Computed values

| compound | symmetry | system | theory | result |
|---|---|---|---|---|
| orthorhombic ordered CuIn₀.₅Al₁.₅ | No. 42 | - | PET-OMat-S (machine-learned potential) | softest optical mode frequency at q = 0 (negative if unstable) 94.93 cm-1 |
| PdPtTe2 | P-3m1 | - | DFT (PBEsol) | softest optical mode frequency at q = 0 (negative if unstable) 56.86 cm-1 |
| Al2PAs | R3m | (11-20) surface, 9.9 Å film | DFT (PBEsol) | mean distance to the closest neighbouring atom 2.369 angstrom; slab thickness d between the centres of the outermost atoms 8.492 angstrom; separation of the closest pair of atoms 2.319 angstrom |
| trigonal ScGaAlN₃ | No. 156 | - | PBE0 | theoretical widest band gap in the vicinity of the Fermi level 4.491 eV; theoretical energy gap between occupied and unoccupied states 4.491 eV |